LDA+U gives CoS2Cl2 in C2/m (remark: doubtful) an electron effective mass of 0.70 m₀.

WC gives Ca2Sn2AsP in P4mm (remark: doubtful: it includes the strain energy of another functional's geometry) a ΔH_f of -0.81 eV/atom.

RS-DDH predicts that neutral Ga_Li (site 2 of 2) in Li3AlGa2O6 in C2/m (calculated in a cell of 36 atoms) has a calculated largest E_g near the Fermi energy of 4.005 eV and a calculated energy of the lowest unoccupied state relative to the highest occupied state of 3.493 eV.

MS-B86bl predicts that a Pt2PdCu3(110) slab in P4/mmm (7.7 Å slab) (remark: doubtful) has a density of electronic states g(E) within roughly 0.2 eV on either side of the Fermi level of 1.082 states/eV per atom.

r2SCAN meta-GGA predicts that Sr substituting for K in KNaLi2S2 in P4mm (1 in 4) (remark: doubtful) has a mean dopant–neighbour distance over the 9 closest atoms of 3.174 angstrom.

WC gives Y2IrNi3 in R-3m a density of electronic states g(E) within roughly 0.4 eV on either side of the Fermi level of 0.831 states/eV per atom.

r2SCAN+SOC predicts that Sc4SbTe3 in I4/mmm has a density of electronic states g(E) within roughly 0.2 eV on either side of the Fermi level of 0.635 states/eV per atom.

r2SCAN-L gives Ca2PdIn in P4/mmm a density of electronic states g(E) within roughly 0.2 eV on either side of the Fermi level of 0.479 states/eV per atom and a Fermi-surface average of v_F of 6.648 10⁵ m/s.

GGA-PBEsol gives Cd_Mg (site 1 of 2) in SrMg2Rh in R3m (site fraction 1/16) a density of electronic states g(E) within roughly 0.4 eV on either side of the Fermi level of 0.493 states/eV per atom.

r2SCAN meta-GGA gives a ZrMoSi(010) slab in Pnma (3.5 Å slab) a density of electronic states g(E) within roughly 0.2 eV on either side of the Fermi level of 0.681 states/eV per atom.

r2SCAN+D3(BJ) predicts that Pb substituting for In (site 1 of 4) in In4Ga4Se7Te in Pm (25% Pb) has a lattice constant a of 6.881 angstrom, a lattice parameter b of 3.955 angstrom, a lattice parameter c of 16.69 angstrom, a mean dopant–neighbour distance over the 4 closest atoms of 2.827 angstrom and a volumetric strain based on volume per atom of 1.981 %.

HSE06 hybrid DFT gives In2Ga2P3As in P3m1 a calculated smallest direct gap of 0.961 eV.

HSE06 hybrid DFT gives a MgPtPd4(010) slab in Cmmm (5.8 Å slab) a calculated E_g of 0.00 eV.

GGA-PBEsol predicts that neutral Au_La in La2Pt2Au in P4/mbm (30 atoms per supercell, pure elements as reference) has a defect formation enthalpy ΔH_f of 2.54 eV.

DFT-LDA gives a PdZn8(110) slab in I4/mmm (11.5 Å slab) a work function Φ of 4.03 eV.

rev-vdW-DF2 gives SbP3 in R3m an atomic volume of 21.9 Å³/atom.